Simulation summary

* SrAl2Se4 [Cccm]: an independent-particle absorption spectrum (r2SCAN, shifted to G0W0's gap) 230 nm birefringence 0.299, refractive index at 230 nm 3.35, computed optical absorption edge minus bandgap 0.12 eV
* CsCdBr3 [P63/mmc]: r2SCAN, of the electrons alone, at long wavelengths birefringence Δn 0.040, n 1.818; vs experimental value: refractive index 1.76 (hexagonal, at 1000 nm)
* ordered Ga0.5Al0.5 [Aem2, orthorhombic]: DFT (r2SCAN) ρ 4.12 g cm⁻³, density of states at the Fermi energy 0.127 per eV per atom
* RbAgTe [I41md]: r2SCAN+rVV10, averaged at 300 K average effective mass of holes 0.27 m_e
* LiTcSn4 [I4/mcm, tetragonal]: r2SCAN+rVV10 solar absorptivity of a planar surface 49 %, plasmonic FOM (−Re ε/Im ε) at 633 nm 0.00, reflectance at 633 nm 44 %, visible light transmittance of a film 10 nm thick 22 %, absolute reflectance anisotropy between polarizations at 633 nm 6 points
* Na3TbCd2Pb2 [Fmm2, orthorhombic]: PBEsol, quasi-harmonic to first order α_L (directional mean, 300 K, PBEsol) 24.9 10⁻⁶/K, average Grüneisen parameter at 300 K (PBEsol) 1.61, thermal pressure coefficient αK_T at 300 K (PBEsol) 2.56 MPa/K
* PdAu2Al6 [Immm, orthorhombic]: r2SCAN, for the best-conducting or the mean polarisation energy ħω_pl of the lowest plasma resonance (highest-conductivity or mean polarisation) 2.46 eV
* RaSr2Ca [Fm-3m]: DFT (r2SCAN) magnetic moment 0.00 Bohr magnetons per atom
* MgBeC [P63/mmc, hexagonal]: DFT (r2SCAN) computed direct band gap 1.95 eV
* Cd2ZnTeO6 [P-1, triclinic]: r2SCAN+rVV10 magnetic moment 0.00 Bohr magnetons per atom
* SrGeSb [Cmcm, orthorhombic]: DFT (r2SCAN) magnetic moment 0.00 Bohr magnetons per atom
* Ir2ZnAl [Fm-3m, cubic]: DFT (PBEsol) fully quasi-harmonic average linear thermal expansivity at 300 K using the PBEsol functional 8.6 10⁻⁶/K, proportion of the expansion from γ > 0 modes offset by γ < 0 modes at 300 K in PBEsol 0.0 %
* ThTe [P63/mmc, hexagonal]: DFT (PBEsol) intrinsic resistivity at 300 K 21.1 micro-ohm cm
* gamma-NH4I: r2SCAN+D4 average volume per atom 13.5 Å³ per atom
* ZnGeAsP [I212121]: r2SCAN with independent particles and r2SCAN's gap, at long wavelengths static birefringence Δn (IPA) 0.044, long-wavelength refractive index (IPA) 3.49
* Cs4WO5 [C2, monoclinic]: hybrid DFT (HSE06) computed E_gap 4.49 eV